{"compound": "P occupying Al sites at the coincidence-lattice interface of Al3Sc(111) against N-terminated TaN(0001) (WC structure)", "system": "1 solute per 0.87 nm², 1:4 surface unit cell match, twist angle 0°, TaN strain -1.6% and -1.6%", "method": "DFT-PBEsol", "remark": "the same calculation in r2SCAN missed its lab check; an idealized interface, with no sites tried inside the TaN; the conductor would break within itself first; the fracture surfaces are metastable", "Rice-Wang change in the work of separation per solute atom (negative if embrittling) (solute on the Al3Sc fracture surface) [eV]": -0.92}